## hexagonal boron nitride, Be substitutional on B neighboring a B-site vacancy, at the measured lattice, charge -1, spin 1/2, about C1 symmetry, nucleus: B with 3 N at 1.39 to 1.44 Å, 1.41 Å from the atom with the most spin
r2SCAN on HSE06 geometries results
CQ(¹¹B): 3.74 MHz
Voronoi atomic spin population ρ: -0.001 electrons

## beta-silicon nitride, Al substitutional on Si neighboring a B substitutional on Si, charge -1, spin 1/2, about Cs symmetry, nucleus: B with 4 N at 1.59 to 1.63 Å, part of the defect, 1.63 Å from the atom with the most spin
r2SCAN on HSE06 geometries results
CQ(¹¹B): 0.31 MHz
Voronoi atomic spin population ρ: -0.013 electrons